When monoclinic TlMnVF₆ in No. 5 is calculated with r²SCAN+U, the V 3d orbital occupancy per atom is 2.9, the occupied V 3d band center relative to the valence band maximum is -2.37 eV, the F 2p orbital occupancy per atom is 5.7 and the occupied F 2p band center relative to the valence band maximum is -4.88 eV.
We ran DFT (r2SCAN) on triclinic CaNbF₆ in No. 2 and found that its Nb quadrupolar coupling magnitude is 106 MHz and its frequency of the uppermost Nb NQR line is 17.7 MHz.